Calculated properties

Calculations on the aqueous reaction C2H10O3Si3 (SMILES C[Si]1(C)O[SiH2]O[SiH2]O1) + H2O → Si(OH)(CH3)2(OSiH2OSiH2OH) (purely implicit solvation in pure water, undissociated molecules at 1 M) with PBE0-D3(BJ)/SMD//B3LYP-D4 (remark: checked against only a few measurements) yield a Gibbs free energy of reaction at 25 °C of 10.1 kJ mol⁻¹. With ωB97M-V/SMD//B3LYP-D4, we obtain for the aq. reaction producing HF + Si(OH)(OSiH3)3 from SiF(OSiH3)3 + H2O (purely implicit solvation in pure water, undissociated molecules at 1 M) (remark: checked against only a few measurements; the continuum hydrates HF too weakly) a Gibbs free energy of reaction at 25 °C of 32.2 kJ mol⁻¹ and a reaction electronic energy of 39.8 kJ mol⁻¹. With ωB97M-V/SMD//B3LYP-D4, we obtain for the aq. reaction producing CH3COOH + GeF(SiH3)2(OSiH3) from CH3C(O)OOH + GeF(SiH3)3 (purely implicit solvation in pure water, undissociated molecules at 1 M) (remark: checked against only a few measurements) a Gibbs free energy of reaction at 25 °C of -442.5 kJ mol⁻¹ and a reaction electronic energy of -448.8 kJ mol⁻¹. Calculations on the aqueous reaction H3PO4 + Y(OH)2(OYCl2(H2O))(H2O) → YCl2(OP(O)(OH)2)(H2O) + Y(OH)3(H2O) (purely implicit solvation in pure water, undissociated molecules at 1 M) with ωB97M-V/C-PCM//B3LYP-D4 (remark: checked against only a few measurements) yield a Gibbs free energy of reaction at 25 °C of 8.3 kJ mol⁻¹. Calculations on the aqueous reaction H2O2 + SnH3(GeH3) → H2O + SnH3(OGeH3) (undissociated molecules at 1 mol/L in pure water, no explicit solvent) with ωB97M-V/SMD//B3LYP-D4 (remark: checked against only a few measurements) yield a Gibbs free energy of reaction at 25 °C of -330.3 kJ mol⁻¹ and a reaction electronic energy of -342.3 kJ mol⁻¹. Calculations on the aqueous reaction HCl + Nb(O)(OH)2(NHNb(O)(OH)2) → Nb(O)(OH)2(NH2) + Nb(O)Cl(OH)2 (undissociated molecules at 1 mol/L in pure water, no explicit solvent) with ωB97M-V/SMD//B3LYP-D4 (remark: checked against only a few measurements) yield a Gibbs free energy of reaction at 25 °C of -83.3 kJ mol⁻¹ and a reaction electronic energy of -88.9 kJ mol⁻¹. Calculations on the aq. reaction producing H2O + Si(SiH3)3(OSiH3) from H2O2 + Si(SiH3)4 (purely implicit solvation in pure water, undissociated molecules at 1 M) with ωB97M-V/C-PCM//B3LYP-D4 (remark: checked against only a few measurements) yield a Gibbs free energy of reaction at 25 °C of -466.9 kJ mol⁻¹. With DLPNO-CCSD(T)/CBS//B3LYP-D4 plus ωB97M-V/SMD solvation, we obtain for the aq. reaction producing SiF(NH2)(OSiH3)2 + SiH3(OH) from HF + Si(NH2)(OSiH3)3 (purely implicit solvation in pure water, undissociated molecules at 1 M) (remark: checked against only a few measurements; the continuum hydrates HF too weakly) a Gibbs free energy of reaction at 25 °C of -32.5 kJ mol⁻¹. With PBE0-D3(BJ)/SMD//B3LYP-D4, we obtain for the aq. reaction producing H2O + GeF(SiH3)2(OSiH3) from H2O2 + GeF(SiH3)3 (purely implicit solvation in pure water, undissociated molecules at 1 M) (remark: checked against only a few measurements) a Gibbs free energy of reaction at 25 °C of -416.8 kJ mol⁻¹. Calculations on the aqueous reaction NH3 + Ge(OH)2(GeH3)2 → GeH4 + Ge(OH)2(NH2)(GeH3) (undissociated molecules at 1 mol/L in pure water, no explicit solvent) with DLPNO-CCSD(T)/CBS//B3LYP-D4 plus ωB97M-V/SMD solvation (remark: checked against only a few measurements) yield a Gibbs free energy of reaction at 25 °C of 7.6 kJ mol⁻¹. Calculations on the aqueous reaction Si(OH)3(NHCH3) + H3PO4 → CH3(NH2) + Si(OH)3(OP(O)(OH)2) (undissociated molecules at 1 mol/L in pure water, no explicit solvent) with ωB97M-V/SMD//B3LYP-D4 (remark: checked against only a few measurements) yield a Gibbs free energy of reaction at 25 °C of -43.8 kJ mol⁻¹ and a reaction electronic energy of -52.8 kJ mol⁻¹. With ωB97M-V/C-PCM//B3LYP-D4, we obtain for the aq. reaction producing NH3 + SiF(NH2)3 from HF + Si(NH2)4 (purely implicit solvation in pure water, undissociated molecules at 1 M) (remark: checked against only a few measurements) a Gibbs free energy of reaction at 25 °C of -98.0 kJ mol⁻¹. With PBE0-D3(BJ)/SMD//B3LYP-D4, we obtain for the aq. reaction producing SiH2(OH)2 + PH3 from H2O + SiH2(OH)(PH2) (purely implicit solvation in pure water, undissociated molecules at 1 M) (remark: checked against only a few measurements) a Gibbs free energy of reaction at 25 °C of -72.6 kJ mol⁻¹. Calculations on the aq. reaction producing SiF3Cl + SiH3(OH) from HCl + SiF3(OSiH3) (purely implicit solvation in pure water, undissociated molecules at 1 M) with ωB97M-V/C-PCM//B3LYP-D4 (remark: checked against only a few measurements) yield a Gibbs free energy of reaction at 25 °C of 39.3 kJ mol⁻¹. With ωB97M-V/SMD//B3LYP-D4, we obtain for the aqueous reaction HF + H6O5Si3 (SMILES O[Si]1(O)O[SiH2]O[SiH2]O1) → SiF(OH)2(OSiH2OSiH2OH) (undissociated molecules at 1 mol/L in pure water, no explicit solvent) (remark: checked against only a few measurements; the continuum hydrates HF too weakly) a Gibbs free energy of reaction at 25 °C of -20.4 kJ mol⁻¹ and a reaction electronic energy of -56.4 kJ mol⁻¹. Calculations on the aq. reaction producing CH3COOH + Ge(OSiH3)4 from CH3C(O)OOH + Ge(SiH3)(OSiH3)3 (purely implicit solvation in pure water, undissociated molecules at 1 M) with PBE0-D3(BJ)/SMD//B3LYP-D4 (remark: checked against only a few measurements) yield a Gibbs free energy of reaction at 25 °C of -414.7 kJ mol⁻¹. Calculations on the aqueous reaction H2O + Ge(OH)3(SGeH3) → Ge(OH)4 + SH(GeH3) (undissociated molecules at 1 mol/L in pure water, no explicit solvent) with r2SCAN-D4/SMD//B3LYP-D4 (remark: checked against only a few measurements) yield a Gibbs free energy of reaction at 25 °C of 2.4 kJ mol⁻¹. With r2SCAN-D4/SMD//B3LYP-D4, we obtain for the reaction H2O2 + Ga(OH)2(OGaF2(H2O))(H2O) → GaF2(OOH)(H2O) + Ga(OH)3(H2O) in water (purely implicit solvation in pure water, undissociated molecules at 1 M) (remark: checked against only a few measurements) a Gibbs free energy of reaction at 25 °C of 54.4 kJ mol⁻¹. With LC-ωPBE-D3(BJ)/SMD//B3LYP-D4, we obtain for the aqueous reaction Si(OH)2(OSiH3)(CH=CH2) + H3PO4 → Si(OH)2(CH=CH2)(OP(O)(OH)2) + SiH3(OH) (purely implicit solvation in pure water, undissociated molecules at 1 M) (remark: checked against only a few measurements) a Gibbs free energy of reaction at 25 °C of 9.4 kJ mol⁻¹. With r2SCAN-D4/SMD//B3LYP-D4, we obtain for the aq. reaction producing SiH3F + SiH3(NH2) from HF + SiH3(NHSiH3) (purely implicit solvation in pure water, undissociated molecules at 1 M) (remark: checked against only a few measurements; the continuum hydrates HF too weakly) a Gibbs free energy of reaction at 25 °C of -65.0 kJ mol⁻¹. With DLPNO-CCSD(T)/CBS//B3LYP-D4 plus ωB97M-V/SMD solvation, we obtain for the aqueous reaction HF + H14OSi9 (SMILES O[Si]12[SiH2][SiH]3[SiH2][SiH]([SiH2][SiH]1[SiH2]3)[SiH2]2) → H15FOSi9 (SMILES O[Si]1(F)[SiH2][SiH]2[SiH2][SiH2][SiH2][SiH]([SiH2]2)[SiH2]1) (purely implicit solvation in pure water, undissociated molecules at 1 M) (remark: checked against only a few measurements; the continuum hydrates HF too weakly) a Gibbs free energy of reaction at 25 °C of -96.8 kJ mol⁻¹. Calculations on the aq. reaction producing SiF(OH)2(CH2CH3) + SiH3(OH) from Si(OH)2(OSiH3)(CH2CH3) + HF (purely implicit solvation in pure water, undissociated molecules at 1 M) with DLPNO-CCSD(T)/CBS//B3LYP-D4 plus ωB97M-V/SMD solvation (remark: checked against only a few measurements; the continuum hydrates HF too weakly) yield a Gibbs free energy of reaction at 25 °C of -29.9 kJ mol⁻¹. Calculations on the aqueous reaction HF + H4O4Si2 (SMILES O[Si]1(O)O[SiH2]O1) → SiF(OH)2(OSiH2OH) (purely implicit solvation in pure water, undissociated molecules at 1 M) with r2SCAN-D4/SMD//B3LYP-D4 (remark: checked against only a few measurements; the continuum hydrates HF too weakly) yield a Gibbs free energy of reaction at 25 °C of -122.8 kJ mol⁻¹. With PBE0-D3(BJ)/SMD//B3LYP-D4, we obtain for the aqueous reaction H2O2 + Sc(OH)2(OSc(OH)2(H2O))(H2O) → Sc(OH)2(OOH)(H2O) + Sc(OH)3(H2O) (undissociated molecules at 1 mol/L in pure water, no explicit solvent) (remark: checked against only a few measurements) a Gibbs free energy of reaction at 25 °C of 29.9 kJ mol⁻¹.